Simulation summary

harmonic transition-state theory on optB88-vdW//rev-vdW-DF2 predicts that the transfer of one hydrogen atom from H2O2* to the surface, leaving OOH*, on Ir(111) initially covered with 1.9 EtCp groups/nm² (slab area 1.61 × 10⁻¹⁴ cm² per cell) (remark: the same calculation in rev-vdW-DF2 missed its lab check on clean surfaces' barriers; an adsorbed state may be short-lived) has a log10 of the reverse rate constant in s⁻¹ at 300 °C, per site at unit coverages of 8.8. binary-encounter-Bethe (BEB) theory on G0W0 levels//ωB97X-D3(BJ) predicts that gaseous GaCl2(NMe2) (name: dichloro(dimethylamido)gallium) (remark: not checked against measurements) has an electron-impact ionisation rate coefficient for Maxwellian electrons at kT = 2 eV of 3.8e-16 m³/s, an electron-impact ionisation rate coefficient for Maxwellian electrons at kT = 3 eV of 3.3e-15 m³/s, an electron-impact ionisation rate coefficient for Maxwellian electrons at kT = 5 eV of 2.2e-14 m³/s and an electron-impact ionisation rate coefficient for Maxwellian electrons at kT = 10 eV of 1.2e-13 m³/s. LAK on r²SCAN geometries predicts that a Zn atom (bonded to 4 O; 3.49 Å from the defect) at an O vacancy (charge 0; the missing O was bonded to 2 Ga and 1 Zn; nearest metals Ga at 1.5 Å, Ga at 1.5 Å, Zn at 2.3 Å, Ga at 2.9 Å and Ga at 3.3 Å) in a-GaZnO (Ga:Zn = 2:1) (remark: such values missed their lab check; a learned potential made the glass) has a C_Q(⁶⁷Zn) of -19.4 MHz. rev-vdW-DF2 gives Al(CH3) on Al-terminated NiAl(100) (remark: this method missed its lab check) a formation energy w.r.t. Al(s) + CH4(g) + H2(g) of -0.55 eV.